{"compound": "α-cristobalite SiO2(101) with 4.9 single silanols per nm²", "system": "C atom (in C7H10HfN; bonded to H, 2 C and Hf; one of 5 alike) of the adsorbed product of the step O-Hf(C5H5)(NMe2)2* → O-Hf(C5H5)(NMeCH2)* + HNMe2 (earlier: HfCp(NMe2)3 binds at O-H and loses NMe2 as HNMe2), coverage 0.61 per nm²", "method": "r2SCAN ΔSCF on r2SCAN+rVV10 geometries", "remark": "not checked against measurements; the product may have lower forms", "C 1s binding energy shift relative to C bonded to H, 2 C and Hf in gas-phase HfCp(NMe2)3 [eV]": -0.07}
{"compound": "clean (110) surface of tantalum", "system": "C atom (bonded to 3 H and N; one of 6 alike) of intact adsorbed HfCp(NMe2)3, surface coverage 0.81 nm⁻²", "method": "PBEsol ΔSCF on r2SCAN+rVV10 geometries", "remark": "not checked against measurements; partly dissociated, with a bond stretched by over 18%", "work-function-corrected C 1s BE shift (adsorbate-free surface Φ added) relative to C coordinated to 3 H and one N in tris(dimethylamino)cyclopentadienylhafnium vapor [eV]": -0.20}
{"compound": "clean Si0.5Ge0.5(100)-p(2×2) with buckled dimers", "system": "C atom (in C8H13Pt; bonded to H, 2 C and Pt) of reacted Pt(MeCp)Me3 (split into C8H13Pt (on Ge and Si) and CH3 (on Si)), surface coverage 0.82 nm⁻²", "method": "PBEsol ΔSCF on r2SCAN+rVV10 geometries", "remark": "not checked against measurements; one random arrangement of the alloy; other products may be lower; less sure, as electrons probably drifted into a level that the hole pulls down", "core-level C 1s binding-energy shift (relative to C bonded to H, 2 C and Pt in gaseous Pt(MeCp)Me3, C-C 1.43 Å, C-Pt 2.33 Å) [eV]": -0.82}
{"compound": "clean (111) surface of platinum", "system": "C atom (in CH3; bonded to 3 H, and to Pt of the surface) of the adsorbed product of the step InMe3 → InMe2* + Me*, surface coverage 0.94 nm⁻²", "method": "PBEsol ΔSCF on r2SCAN+rVV10 geometries", "remark": "not checked against measurements; the program warned about the relaxation's electronic state; the product may have lower forms", "E_B(C 1s) + Φ(adsorbate-free surface) − E_B(C 1s, C bonded to 3 H and In in gas-phase InMe3) [eV]": -0.57}
{"compound": "monoclinic HfO2(-111) hydroxylated to 2.3 bridged and 2.3 terminal OH groups/nm²", "system": "C atom (bonded to 3 H and N; one of 3 alike) of intact adsorbed Hf(NEtMe)4, surface coverage 0.76 nm⁻²", "method": "r2SCAN ΔSCF on r2SCAN+rVV10 geometries", "remark": "not checked against measurements", "core-level C 1s binding-energy shift relative to C bonded to 3 H and N in gaseous Hf(NEtMe)4, a mean over 4 such atoms [eV]": -0.56, "initial-state C 1s chemical shift relative to C bonded to 3 H and N in gaseous Hf(NEtMe)4, averaged over 4 such sites [eV]": 0.29, "final-state (screening) contribution to the C 1s core-level shift relative to C bonded to 3 H and N in gaseous Hf(NEtMe)4, a mean over 4 such atoms [eV]": -0.85}
{"compound": "amorphous InGaZnO4 bearing 6.9 OH groups per square nanometer", "system": "C atom (in C5H8InO3; bonded to O and 2 C; one of 2 alike) of the adsorbed product of the step O-In(acac)2* + H2O → O-In(OH)(acac)* + Hacac (earlier: In(acac)3 binds at O-H and loses acac as Hacac), surface coverage 0.86 nm⁻²", "method": "PBEsol ΔSCF on r2SCAN+rVV10 geometries", "remark": "not checked against measurements; one small patch, and a learned potential made the glass; the surface is metastable, as it has a lower form; the product may have lower forms", "core-level C 1s binding-energy shift (relative to C bonded to O and 2 C in gaseous In(acac)3) [eV]": -0.71}
{"compound": "clean (110) surface of GaAs", "system": "C atom (bonded to 3 H and C; one of 4 alike) of intact adsorbed Si(OEt)4, surface coverage 0.74 nm⁻²", "method": "HSE06 ΔSCF on r2SCAN+rVV10 geometries", "remark": "not checked against measurements", "C 1s binding energy shift vs. C bonded to 3 H and C in gas-phase TEOS [eV]": -0.01}
{"compound": "bare, unpassivated (0001) surface of the α polymorph of Al2O3", "system": "C atom (bonded to 3 H and C; one of 4 alike) of intact adsorbed Zr(NEtMe)4, surface coverage 0.73 nm⁻²", "method": "HSE06 ΔSCF on r2SCAN+rVV10 geometries", "remark": "not checked against measurements", "C 1s core-level shift (CLS) relative to C bonded to 3 H and C in gas-phase Zr(NEtMe)4 [eV]": -0.19}